Within rVV10, C20H16Br2 (No. 2) (-0.75% (001) biaxial strain) (remark: doubtful) is found to have an electron effective mass m* of 1.49 mₑ. RbBr (R3m) (on the lattice of RbCl) was studied in r2SCAN, where its electron effective mass m* equals 0.37 mₑ. Within HSE06+D3(BJ), C2CdN2Se2 (No. 14) is found to have an electron effective mass m* of 0.87 mₑ. Within GLLB-SC, Al2Mg3P4 (No. 15) (6 GPa) is found to have an electron effective mass m* of 0.41 mₑ. Within TM, Al2F8Hf (No. 12) (remark: doubtful) is found to have an electron effective mass m* of 4.81 mₑ. ScSbSe3 (P21/m) (+1.6% biaxial strain in the (001) plane, other dimensions held) was studied in rVV10, where its electron effective mass m* equals 0.63 mₑ. hexagonal boron nitride (-4.5% (0001) biaxial strain) was studied in MS2, where its electron effective mass m* equals 0.53 mₑ. C3H12AlN (No. 160) (3 GPa) was studied in r2SCAN+D3(BJ) (remark: doubtful), where its electron effective mass m* equals 1.82 mₑ.